Calculated properties

crystal & space group & case & method & remark & shortest Zn–O separation, defect charge 0 [Å] & Zn displacement from the ideal lattice site, charge state 0 [Å] \\
\hline
tetragonal BaTiO3 & P4mm & Zn on Ti's site & HSE & the perfect host is probably unstable at 0 K; this charge state isn't settled & 2.04 & 0.33 \\